First-principles data

| formula | theory | remark | result |
|---|---|---|---|
| YRh$_{2}$(111) deposited on CaAg(010) | r2SCAN+rVV10 | - | interfacial work of separation 2.34 J m⁻²; minimum distance across the interface d$_{min}$ 2.63 Å; work function of YRh$_{2}$ minus that of CaAg 0.564 eV |
| Li$_{2}$S(110) deposited on ThO$_{2}$(110), fit 3 | r2SCAN+rVV10 | - | interfacial work of separation 1.41 J m⁻²; minimum distance across the interface d$_{min}$ 1.95 Å; interfacial dipole 2.18 eV |
| RbTmS$_{2}$(0001) deposited on trigonal La$_{2}$O$_{3}$(0001) | r2SCAN+rVV10 | - | interfacial work of separation 0.202 J m⁻²; minimum distance across the interface d$_{min}$ 3.54 Å; interfacial dipole -0.359 eV |
| Ge$_{4}$As$_{2}$Te$_{7}$(0001) deposited on FeSe$_{2}$(010), fit 3 | r2SCAN+rVV10 | - | interfacial work of separation 0.482 J m⁻²; minimum distance across the interface d$_{min}$ 2.74 Å; interfacial dipole -0.303 eV |
| MoSe$_{2}$(0001) deposited on Sr$_{4}$P$_{2}$O(001) | r2SCAN+rVV10 | - | interfacial work of separation 0.498 J m⁻²; minimum distance across the interface d$_{min}$ 3.14 Å; interfacial dipole 1.05 eV |
| TaNi$_{3}$(100) deposited on Ga(100) | r2SCAN+rVV10 | - | interfacial work of separation 3.19 J m⁻²; minimum distance across the interface d$_{min}$ 2.37 Å; work function of TaNi$_{3}$ minus that of Ga 0.526 eV |
| Mo(110) deposited on ThN(110) | r2SCAN+rVV10 | - | interfacial work of separation 3.06 J m⁻²; minimum distance across the interface d$_{min}$ 2.02 Å; work function of Mo minus that of ThN 1.66 eV |
| CaSnF$_{6}$(01-12) deposited on K$_{3}$Sb(0001) | r2SCAN+rVV10 | - | interfacial work of separation 0.341 J m⁻²; minimum distance across the interface d$_{min}$ 2.61 Å; interfacial dipole 1.60 eV |
| Pd(100) deposited on InGaN$_{2}$(010) [wurtzite (10-10)], fit 2 | r2SCAN+rVV10 | this method failed a lab check: work of separation | interfacial work of separation 2.91 J m⁻² |
| Fm-3m Al(110) on Cmc21 Sr2Nb2O7(010) | r2SCAN+rVV10 | this method failed a lab check: work of separation | interfacial work of separation 1.59 J m⁻² |
| Im-3m Li(110) on Pm-3n Mo3Si(110), fit 4 | r2SCAN+rVV10 | - | interfacial work of separation 2.37 J m⁻²; minimum distance across the interface d$_{min}$ 2.59 Å; work function of Li minus that of Mo$_{3}$Si -0.625 eV |
| NdGaO$_{3}$(001) deposited on Sr$_{3}$V$_{2}$O$_{8}$(01-12) | r2SCAN+rVV10 | - | interfacial work of separation 1.59 J m⁻²; minimum distance across the interface d$_{min}$ 1.72 Å; interfacial dipole 1.42 eV |